ordered In0.5Ga1.5O3 (R3) was studied in GGA-PBE (remark: doubtful: it includes the strain energy of another functional's geometry), where its enthalpy of formation equals -1.68 eV/atom.

MgSc3 (Imm2) was studied in DFT-LDA (remark: doubtful: it includes the strain energy of another functional's geometry), where its enthalpy of formation equals 0.03 eV/atom.

Within GGA-PBEsol, ordered Sn0.25Si0.75 (Fmm2) (remark: doubtful: it includes the strain energy of another functional's geometry) is found to have an enthalpy of formation of 0.19 eV/atom.

Within MACE-MPA-0 (machine-learned potential), InMg4Sb (R-3m) is found to have an enthalpy of formation of -0.15 eV/atom.

Ga2Al2SbAs3 (Fmm2) was studied in r2SCAN meta-GGA (remark: doubtful: it includes the strain energy of another functional's geometry), where its enthalpy of formation equals -0.45 eV/atom.

Within revPBE, Rh3Si2 (P-3m1) (remark: doubtful: it includes the strain energy of another functional's geometry) is found to have an enthalpy of formation of -0.73 eV/atom.

ordered AlP0.2As0.8 (I-4m2) was studied in PET-MAD-S 1.6 (machine-learned potential), where its enthalpy of formation equals -0.64 eV/atom.

Within PET-MAD-S 1.6 (machine-learned potential), Al2Ta3Zr3C4 (P-3m1) is found to have an enthalpy of formation of -0.78 eV/atom.

Within GGA-PBEsol, Mg6SeSTe4 (Cm) is found to have an enthalpy of formation of -0.96 eV/atom.

B6N3AsP2 (P31m) was studied in PET-OMAD-S (machine-learned potential), where its enthalpy of formation equals -0.22 eV/atom.

TiZrHf4N4 (Pm) was studied in LAK (remark: doubtful: it includes the strain energy of another functional's geometry), where its enthalpy of formation equals -1.52 eV/atom.

Within GGA-PBEsol, Hf3VO8 (C222) is found to have an enthalpy of formation of -3.28 eV/atom.

TiNiSi4 (R-3m) was studied in SevenNet-l3i5 (machine-learned potential), where its enthalpy of formation equals -0.36 eV/atom.

Within revPBE, hexagonal AlPdY (P-62m) (remark: doubtful: it includes the strain energy of another functional's geometry) is found to have an enthalpy of formation of -0.86 eV/atom.

L10 NiCo was studied in DFT-LDA (remark: doubtful: it includes the strain energy of another functional's geometry), where its enthalpy of formation equals 0.01 eV/atom.

A sheet of 1T-HfS2 (P-3m1) (1 layer) was studied in optB86b-vdW (remark: doubtful: it includes the strain energy of another functional's geometry), where its enthalpy of formation equals -1.66 eV/atom.

Within PBE+D4, BiSr6Na2SbO12 (R-3) is found to have an enthalpy of formation of -2.33 eV/atom.

Within GGA-PBEsol, TiSnO4 (I41/a) is found to have an enthalpy of formation of -2.34 eV/atom.

Sn2Ni3Ag2 (Cm) was studied in GGA-PBEsol, where its enthalpy of formation equals 0.01 eV/atom.

Mg2MnB6 (C2/m) was studied in GGA-PBEsol, where its enthalpy of formation equals -0.15 eV/atom.

Within SevenNet-0 (machine-learned potential), Sc2Al2SiO8 (Cm) is found to have an enthalpy of formation of -3.03 eV/atom.

Nb3TaLi4O12 (R3) was studied in GGA-PBEsol, where its enthalpy of formation equals -2.71 eV/atom.

CoFe2 (Fmmm) was studied in GGA-PBEsol, where its enthalpy of formation equals 0.01 eV/atom.

L10 PtCo (P4/mmm) was studied in GGA-PBEsol, where its enthalpy of formation equals -0.07 eV/atom.

TlCsClI (P4mm) was studied in DFT-LDA (remark: doubtful: it includes the strain energy of another functional's geometry), where its enthalpy of formation equals -1.43 eV/atom.

Within DFT-LDA, Ni2CoMn (Pmmm) (remark: not the ground state) is found to have an enthalpy of formation of 0.06 eV/atom.

Within PET-MAD-S 1.6 (machine-learned potential), Ta3CN2 (Amm2) is found to have an enthalpy of formation of -1.00 eV/atom.

Within PBE+D3(BJ), a freestanding sheet of Re3Se4Cl (P-1) (number of layers: 1) is found to have an enthalpy of formation of -0.38 eV/atom.

Within GGA-PBE, ordered In1.5Ga0.5Se3 (R3) is found to have an enthalpy of formation of -0.44 eV/atom.

Within GGA-PBE, GaNb6Ge (Pm-3) is found to have an enthalpy of formation of -0.24 eV/atom.

Within SCAN, Th2S3-type titanium sesquioxide (remark: doubtful: it includes the strain energy of another functional's geometry) is found to have an enthalpy of formation of -3.24 eV/atom. Experimentally, Ti2O3 (R-3c) has a formation enthalpy of -1518 kJ/mol (298 K).

Within MACE-MPA-0 (machine-learned potential), PbSb2O6-type SrSb2O6 (P-31m) is found to have an enthalpy of formation of -2.11 eV/atom.